With r2SCAN, we obtain for y-YDS a net magnetization of 0.0 Bohr magnetons per atom.

With HSE06, we obtain for Ge1 Si7 (P4̄3m) a computed band gap Eg of 1.0 eV.

With HSE06, we obtain for Ge1 O3 Sc1 (P3̄1m) a computed minimum vertical gap between the valence and conduction bands of 5.15 eV, a bandgap calculated with spin–orbit coupling (SOC) of 4.31 eV, a D_calc of 3.93 g/cc and an energy above the lowest-energy combination of other phases of 82 meV atom⁻¹.

Calculations on lithium hexafluoroplatinate(IV) (P4₂/mnm) with r2SCAN+rVV10 yield an E_form of -2.4 eV/atom.

Calculations on Cr1 Ni2 Se4 (C2/m) with r2SCAN yield a volume of 18 Å^3/atom.

With r2SCAN, we obtain for rutile stannic oxide (P4₂/mnm) a D_calc of 6.90 g/cc, an energy above the lowest-energy combination of other phases of -514 meV atom⁻¹ and a cohesive energy of the solid of 4.85 eV/atom. When it is measured, the density is 6.95 g/cm³ (298 K) and the cohesive energy is 1381.1 kJ/mol (standard enthalpy of atomisation at 298 K).

Calculations on the (011) surface of La5RhSb2 (Pnma) with r2SCAN yield an Ead (intact H₂O, r2SCAN) of -0.83 eV.

Calculations on interstitial Mg in Zr5Al3N (P63/mcm) with r2SCAN (remark: in a cell of 18 atoms) yield a binding energy of an extra magnesium atom to the host lattice of -2.98 eV, an insertion voltage for a single Mg atom of -1.49 V and a ΔV_rel(Mg_i) of 20.8 Å3.

With r2SCAN, we obtain for B1 Ga1 Nb4 (P4/mcc) a bulk modulus of 197 GPa.

Calculations on the (102) surface of II-Ni₄Nb₂O₉ with r2SCAN yield an E_surf of 1.4 J m⁻².

With LDA, we obtain for TiSe (P63/mmc) a shear modulus of elasticity of 86 GPa and an E of 214 GPa.

Calculations on interstitial Co in MgCd2Se2S (Cmc21) with r2SCAN+rVV10 yield a ΔV_rel(Co_i) of 9.3 Å3 and a Δμ_tot of the cell upon incorporation of a single Co atom of 1.12 μ_B.

Calculations on dilute-limit Nb incorporation in Mo1 W3 (Fm3̄m) with r2SCAN yield a solution energy of Nb relative to its pure element of -0.43 eV, a niobium solution energy E_sol at saturation of 0.02 eV, a V(cell with one Nb solute) − V(pristine cell) of 1.6 Å3 and a solute–vacancy binding energy of niobium of 0.01 eV.

Calculations on Fe4 Pt5 Zn1 (P4/mmm) with r2SCAN yield a volume of 14 Å^3/atom.

Calculations on Bi1 O9 Ta3 (P2₁/m) with r2SCAN yield a D_calc of 8.87 g/cc, an energy above the lowest-energy combination of other phases of 11 meV atom⁻¹ and a cohesive energy of the solid of 6.76 eV/atom.

Calculations on Mn2 Nb2 O9 Zn2 (P3̄c1) with r2SCAN yield a maximum on-site magnetic moment of 4.01 μ_B, a spontaneous magnetization of 0.00 T and an energetic preference for ferromagnetism over the lowest-lying alternative ordering of -61 meV per magnetic atom.